bare W(110), reaction MoCl5 → MoCl4* + Cl* at a full inhibitor layer of FC6H4NH2 (bound by FC6H4NH2 → C6H5NF* + ½ H2; 2.7 per nm²), less one molecule per cell,, 1.48 nm² cell | r2SCAN+rVV10 (remark: the inhibitors move aside, over an unknown barrier) | transition-state Bader charge of the reacting Mo atom 1.14 e | transition-state Bader charge of the reacting Cl atom -0.58 e